compound; space group; functional; average distance from the In site to its 5 nearest neighbors [Å]
monoclinic ClInS2Sr; C2/m; DFT (r2SCAN); 2.621